Computed values

compound & space group & case & theory & theoretical band gap Eg [eV] \\
\hline
monoclinic C14H24N2NiO15P4 & #15 & P = 1.5 GPa & M08-SO & 6.56 \\